Computed values

the reaction Rh(MeCp)(chd)* → Rh(cyclo[C(CH2)CHCHCHCH])(chd)* + H* on Rh(111) precovered with 1.3 (MeCp) per nm², 1.57 nm² cell, chd: 1,3-cyclohexadiene
functional: harmonic transition-state theory on RPBE//rev-vdW-DF2
remark: any barrier to entering the layer is left out; may be too fast, as any rise to the separated fragments isn't counted
log10 of the reaction probability per collision from the gas (300 °C, if the layer doesn't block it): -16.4

gas-phase dissociation SiF2(NMe2)⁺ → SiF2 + NMe2⁺ (rearranged)
functional: ωB97M-V//ωB97X-D3(BJ)
remark: not checked against measurements
dissociation energy at 0 K: 0.60 eV